Task: estimate the GGA-PBEsol result for Ti2AlN in R3m.
Answer: electronic density of states near the Fermi level (within about 0.4 eV) 0.449 states/eV per atom

Task: estimate the GGA-PBEsol result for I on the Se site in silver copper selenide (AgCu₈Se₆) in R3̄ (1 in every 12 substituted).
Answer: electronic density of states near the Fermi level (within about 0.4 eV) 0.479 states/eV per atom